DFT results

Compound; Space group; System; Method; Remark; Result; measured
Na4ZrCO6(100) surface; C2; 14.0 Å film; HSE06@PBE; -; calculated bandgap 4.4 eV; -
4H-Cu(0001) surface; P63/mmc; 6.2 Å film; RPBE; doubtful: it includes the strain energy of another functional's geometry; E_surf 1.1 J/m²; Cu (phase not stated): mean surface energy = 1.72 J/m² (at the melting point)
ordered BiBr0.5I1.5Cl; -; sheet; PBE+D3(BJ); doubtful: it includes the strain energy of another functional's geometry; E_f -0.9 eV per atom; -
TiSb2(101) surface; I4/mcm; 4.3 Å film; DFT-PBEsol; -; work function Φ 4.5 eV; -
ordered Mg7Si0.5Ge0.5N6; I222; -; PET-OMAD-S (machine-learned potential); -; "VRH shear modulus G 78.64 GPa; Young's modulus (Voigt–Reuss–Hill average) 193.3 GPa; maximum phonon frequency at Γ (simulation cell) 820.0 cm-1; ΔE_mix vs. Ibam Mg7SiN6 and Ibam Mg7GeN6 1.696 meV per atom"; -
HfSi; -; (100) film, about 14 Å thick, with Zr for the outermost Hf; DFT-PBE; -; work function Φ 2.6 eV; -
face-centered cubic Mg; -; neutral V_{Mg}, 27-atom cell; DFT-PBE; -; average DOS within approximately ±0.4 eV of the Fermi level 0.497 states/eV per atom; -
B2 AlRu; -; -; PBE+SOC; -; average DOS within approximately ±0.4 eV of the Fermi level 0.732 states/eV per atom; -